- TiN(100)/ZrGe2(010): r2SCAN+rVV10 work per unit area to separate the interface into two free surfaces 1.71 J m-2, shortest interatomic distance across the interface 2.17 Å, work function difference (TiN minus ZrGe2) -0.893 eV
- cubic antiperovskite Mg3PN, (210) slab: r2SCAN meta-GGA E_surf 1.42 J m-2
- InxGa1−xAs (x = 0.5625)/InxGa1−xP (x = 0.5625) interface grown on InP(001): HSE06 with spin–orbit coupling band offset CBM(In0.5625Ga0.4375P) − CBM(In0.5625Ga0.4375As) 0.489 eV, band offset VBM(In0.5625Ga0.4375As) − VBM(In0.5625Ga0.4375P) 0.269 eV, calculated band gap Eg of In0.5625Ga0.4375As 0.601 eV, calculated band gap Eg of In0.5625Ga0.4375P 1.36 eV
- BeS(110) with a CaF2(111) overlayer: r2SCAN+rVV10 with HSE06 band edges band offset VBM(CaF2) − VBM(BeS) -3.93 eV, band offset CBM(CaF2) − CBM(BeS) 1.49 eV